Calculated properties

When the (0 1 0) surface of FeB-type titanium monosilicide (d_slab = 3.6 Å) is calculated with GGA-PBE, the D(E) averaged from about 0.2 eV below to about 0.2 eV above EF is 0.848 states/eV per atom.